DFT results

Task: estimate the HSE result for monoclinic As3GaIn4Sb2 [Cm, monoclinic] (-1% biaxial strain parallel to (100)).
Answer: computed smallest direct gap 0.222 eV

Q: What does GGA-PBEsol give for monoclinic CdMg4Se8Zn3 [C2, monoclinic] (uniaxial [001] strain of +4.5%)?
A: The computed smallest direct gap is 1.591 eV.

Q: What does HSE06+D3 give for tetragonal LiO2Y [P4/nmm, tetragonal]?
A: The computed smallest direct gap is 2.937 eV and the median energy of the optical transitions is 10.96 eV.

Q: What does AM05 give for hexagonal LiO4RbW [P6_3, hexagonal]?
A: The computed smallest direct gap is 4.920 eV.

Q: What does HSE give for monoclinic ordered Mg0.5Hg0.5S [Cm, monoclinic] ((001) in-plane biaxial strain of +2%, no out-of-plane cell relaxation)?
A: The computed smallest direct gap is 1.962 eV, the energy relative to the unstrained cell is 7.678 meV/atom and the mean in-plane stress, positive in tension is 2.459 GPa.

Q: What does evGW0@r2SCAN give for Pb3SnSeTe2S [Pmm2] (remark: doubtful: the k-points may have missed a band edge, or a crossing of bands)?
A: The computed smallest direct gap is 0.488 eV.

Task: estimate the HSE result for monoclinic Pb3SSn2Te4 [C2/m, monoclinic].
Answer: computed smallest direct gap 0.692 eV

Task: estimate the GGA-PBEsol result for a sheet of BiOCl.
Answer: computed smallest direct gap 3.441 eV

Q: What does HSE06+D3 give for trigonal ordered Ga0.5Sc0.5N [P-3m1, trigonal]?
A: The computed smallest direct gap is 3.194 eV.

Task: estimate the M06-SX result for MgCN2 [R-3m] (-1.5% biaxial strain in the (11-20) plane).
Answer: computed smallest direct gap 6.056 eV

Q: What does GW (G0W0 from r2SCAN) give for trigonal AlAs2B [P3m1, trigonal]?
A: The computed smallest direct gap is 0.869 eV.

Task: estimate the GW (G0W0 from HSE06) result for monoclinic Ge6S2SeTe3 [C2/m, monoclinic].
Answer: computed smallest direct gap 0.302 eV